First-principles data

compound, symmetry, functional, bulk modulus B [GPa]
Pt-Cu-Ga compound Pt2Cu2Ga, R-3m, PET-OMat-S (machine-learned potential), 150